Mo<sub>2</sub>Ga<sub>2</sub>C (space group P6<sub>3</sub>/mmc, #194), uniaxially strained by +0.8% along [0001] | PBEsol | volume 14.3 Å³ per atom
Zr<sub>3</sub>NiO (space group Cmcm, #63), ε<sub>biax</sub> = +2.25% in the (010) plane | r2SCAN (remark: doubtful: the average over energy may be far from the value at the Fermi level itself, and can even change the other way) | density of states within about 0.2 eV of the Fermi level 0.664 states/eV per atom
HfNb2Cu (space group P4/mmm) | PET-OMat-S (machine-learned potential) (remark: without LO-TO splitting) | top optical phonon 199 cm⁻¹
Hf<sub>8</sub>Co<sub>3</sub>Cu (space group C222, #21) | PBEsol | volume 17.5 Å³ per atom
BeFeSi (space group I4mm, #107) | HSE06 | mean electron mass 1.44 electron masses
Cd5Hg2STe6 (space group Cm), -1.2% biaxial strain in the (001) plane | PET-MAD-S 1.6+D3(BJ) (machine-learned potential) | energy relative to the unstrained cell 1.381 meV/atom | mean in-plane stress, positive in tension -0.566 GPa
Pt<sub>3</sub>PdNi<sub>4</sub> (space group P4mm, #99) | EAM (force field) | bulk modulus 201 GPa
FeCo2Ni (space group P4/mmm) | PET-OMat-S (machine-learned potential) | shear modulus (Hill average) 82.69 GPa | Young's modulus (Hill average) 214.1 GPa | elastic constant C11 235.9 GPa | elastic constant C12 150.4 GPa | elastic constant C13 144.3 GPa | elastic constant C33 216.8 GPa
HfTa<sub>4</sub>C<sub>3</sub>N (space group Cm, #8), uniaxially strained by -0.5% along [100] | PBEsol | volume 12.1 Å³ per atom
plutonium(III) oxysulfide (space group P-3m1, #164), uniaxially strained by +2.4% along [0001], zero transverse strain | optB88-vdW+U | largest spin moment on one atom 5.067 μB
Pd<sub>3</sub>Au<sub>2</sub>Ga<sub>2</sub> (space group C2/m, #12), uniaxially strained by -3% along [001], zero transverse strain | r2SCAN | density of states within about 0.2 eV of the Fermi level 0.317 states/eV per atom | energy relative to the unstrained cell 6.790 meV/atom | uniaxial stress, positive in tension -5.176 GPa
Ta<sub>5</sub>Mn<sub>4</sub>Ni (space group P4/mmm, #123), ε<sub>biax</sub> = +2% in the (001) plane | PBEsol | volume 14.2 Å³ per atom
In<sub>2</sub>Sn<sub>7</sub> (space group P-31m, #162), ε<sub>biax</sub> = +0.5% in the (0001) plane | r2SCAN | density of states within about 0.2 eV of the Fermi level 0.427 states/eV per atom | mean in-plane stress, positive in tension 0.514 GPa
Ga<sub>5</sub>N<sub>4</sub>P (space group I-4m2, #119), ε<sub>biax</sub> = +1% in the (001) plane | rSCAN | density of states within about 0.2 eV of the Fermi level 0.031 states/eV per atom
ZnSnAsP (space group I2<sub>1</sub>2<sub>1</sub>2<sub>1</sub>, #24), uniaxially strained by +3.6% along [100], zero transverse strain | HSE06 | theoretical smallest direct gap 0.924 eV | hole mass (harmonic mean over directions) 0.147 m_e | energy relative to the unstrained cell 9.060 meV/atom | uniaxial stress, positive in tension 3.541 GPa
NaBaVF<sub>6</sub> (space group P312, #149), ε<sub>biax</sub> = -1% in the (0001) plane | TASK | net moment 0.22 μB per atom